Crystal, Space group, Functional, Result
La6RuGa2, P-62m, r2SCAN meta-GGA, color coordinate L* 81; a* 0.00; CIELAB yellow-blue coordinate b* -2; C*_ab 2
Sr5Ta4O15, P-3c1, r2SCAN shifted to the HSE06 gap, RI (long-wavelength limit) 2.02; high-frequency dielectric constant ε_∞ 4.07; n at 589 nm 2.06; static electronic birefringence 0.089; birefringence (λ = 589 nm) 0.095; Abbe number (ν_d) 35